Calculated properties

The reaction Mo(MeCp)(CO)2(NO) → O* + C8H7MoNO2* (Mo(MeCp)(CO)2(NO) = dicarbonyl(methylcyclopentadienyl)(nitrosyl)molybdenum) on bare C54-TiSi2(001) (1.57 nm² cell) was studied in r2SCAN+rVV10 (remark: other bonds change too; the slab has a lower form), where its N–O separation at the saddle point for the bond that breaks equals 1.73 Å, its TS imaginary frequency (lower bound) equals 420 cm^-1 and its ZPE correction to the transition-state energy, relative to the separated reactants equals -0.05 eV.